First-principles data

Q: What does HISS give for a substitutional nitrogen impurity (N_O) in an amorphous oxide of In and Zn in the atomic ratio 1:3 (first shell of the O site before the defect is introduced: Zn at 2.02 Å, In at 2.11, 2.11 and 2.45 Å) (remark: a learned potential made the glass; not checked against measurements, and a related check on crystals missed; a single hole may be bound too weakly; one site in one model)?
A: The U_eff is 0.64 eV.